With ωB97M-V//ωB97X-D3(BJ), we obtain for the gas-phase oxidative addition Rh(Me-amd)(CO)2 + H2 → RhH2(Me-amd)(CO)2 (Me-amd: N,N'-dimethylacetamidinate) (remark: this method missed its lab check on transition metals' reaction enthalpies) a ΔH_rxn at 298 K of 27.1 kJ/mol, a ΔrG(100 °C, 1 bar) of 69.0 kJ/mol, a ΔrG(200 °C, 1 bar) of 81.1 kJ/mol, a ΔrG(300 °C, 1 bar) of 93.4 kJ/mol and a ΔrG(400 °C, 1 bar) of 105.8 kJ/mol. Calculations on the gas-phase reaction Al(CH3O)Cl2 → AlHCl2 + HCHO with ωB97M-V//PBE0-D3(BJ) (remark: not checked against measurements) yield an enthalpy of reaction at 298 K of 211.6 kJ/mol. Calculations on the gas-phase reaction SiH2Cl2 + (CH3)2NNH2 → SiHCl2NHN(CH3)2 + H2 with r2SCAN-D4//ωB97X-D3(BJ) yield a ΔH_rxn at 298 K of -71.4 kJ/mol. Calculations on the gas-phase reaction AlH2(CH3CH(CH3)O) → AlH2 + CH3CH(CH3)O with optB88-vdW//PBE0-D3(BJ) (remark: not checked against measurements) yield an enthalpy of reaction at 298 K of 465.2 kJ/mol. Calculations on the gas-phase reaction Si2H6 + NH3 → SiH3(NH2) + SiH4 with ωB97M(2)//PBE0-D3(BJ) (remark: not checked against measurements) yield an enthalpy of reaction at 298 K of -48.7 kJ/mol. Calculations on the gas-phase reaction Mo(NMe2)4 + H2O → Mo(NMe2)3(OH) + HNMe2 with CCSD(T)//PBE0-D3(BJ) (remark: not checked against measurements) yield an enthalpy of reaction at 298 K of 2.8 kJ/mol. Calculations on the gas-phase reaction TaBr5 + HCl → TaBr4Cl + HBr with ωB97M-V//ωB97X-D3(BJ) (remark: this method missed its lab check on transition metals' reaction enthalpies) yield a ΔH_rxn at 298 K of -4.8 kJ/mol, a ΔrG(100 °C, 1 bar) of -8.1 kJ/mol, a ΔrG(200 °C, 1 bar) of -9.2 kJ/mol, a ΔrG(300 °C, 1 bar) of -10.3 kJ/mol and a ΔrG(400 °C, 1 bar) of -11.4 kJ/mol. Calculations on the gas-phase reaction Al(N(CH3)2)2(CH3O) → AlH(N(CH3)2)(CH3O) + CH3NCH2 with ωB97M-V//PBE0-D3(BJ) (remark: not checked against measurements) yield an enthalpy of reaction at 298 K of 162.4 kJ/mol.